MoNb2O3 (space group P4/mmm, No. 123) by r²SCAN+U -> mean atomic volume 12 Å³/atom
Y2Ti3O9 (space group Pnma) by DFT (r2SCAN) -> high-frequency dielectric constant 5.51, wavenumber of the lowest optical phonon at the Γ point -126 cm⁻¹, highest Γ-point phonon frequency including LO–TO splitting 870 cm⁻¹
D022 Ni3Ta (space group I4/mmm, No. 139) by DFT (PBEsol) -> line resistivity at 8 nm linewidth and 300 K (square cross-section, spin-orbit effects included) 19.1 micro-ohm cm
PrMo2Si2C (space group P4/mmm) by DFT (r2SCAN) -> density 6.86 g/cc, formation energy with respect to competing phases -3 meV atom⁻¹, density of states at the Fermi level 0.46 per eV per atom
BaRb5CsSi8O20 (space group Pc, No. 7) by DFT (r2SCAN) -> bulk modulus K 39 GPa
Ti4P3S (space group P-3m1) by DFT (r2SCAN) -> computed band gap 0.0 eV
ZrSnO4 (space group P-421m) by hybrid DFT (HSE06) -> computed minimum vertical gap between the valence and conduction bands 4.54 eV, computed fundamental gap including spin–orbit effects 4.54 eV, density 6.11 g/cc, formation energy with respect to competing phases 60 meV atom⁻¹
FeTaO4 (space group P21/c) by r²SCAN+U -> magnetic moment per atom 0.0 μ_B/atom
BeZnS2 (space group I-42d, No. 122) by r²SCAN+rVV10 -> density 3.45 g/cc, formation energy with respect to competing phases 10 meV atom⁻¹, energy of cohesion 4.02 eV/atom
TaHg4Bi2F12 (space group P1, No. 1) by r²SCAN+rVV10 -> bulk modulus K 25 GPa
WBSe3 (space group P-3m1, No. 164), carriers: holes by PBEsol, with the gap widened to HSE06's -> ion-clamped dielectric constant (E_g increased to the HSE06 value) 10.2, static permittivity ε_s (HSE06-corrected band gap) 10.5
CdKP3 (space group P2_12_12_1, No. 19) by DFT (r2SCAN) -> bulk modulus K 42 GPa